Computed values

Task: estimate the r²SCAN result for P substituting for O (site 3 of 3) in InMoO4F in C2/m (1 in 16).
Answer: ΔE<sub>sub</sub> 5.01 eV

Q: What does HSE06 give for the point defect Ge<sub>Sb</sub> (4-fold site) in orthorhombic InIr<sub>4</sub>Sr<sub>2</sub>Sb<sub>3</sub> in C222 (1 out of 9)?
A: The ΔE<sub>sub</sub> is 0.38 eV.